## Li-Ba-In compound Li<sub>12</sub>BaIn in Fm-3c, #226
a learned potential, on a structure that the potential relaxed and DFT didn't results
MLIP-relaxed volume (no DFT relaxation): 23.74 Å³ per atom
MLIP formation energy (MLIP-relaxed structure, no DFT relaxation): -0.058 eV atom⁻¹
energy relative to competing phases from a machine-learning potential, on a geometry optimized with the potential but not with DFT: 30 meV per atom

## lithium yttrium boride LiYB<sub>4</sub> in Cmmm, #65
a learned potential, on a structure that the potential relaxed and DFT didn't results
MLIP-relaxed volume (no DFT relaxation): 10.08 Å³ per atom
MLIP formation energy (MLIP-relaxed structure, no DFT relaxation): -0.438 eV atom⁻¹
energy relative to competing phases from a machine-learning potential, on a geometry optimized with the potential but not with DFT: 94 meV per atom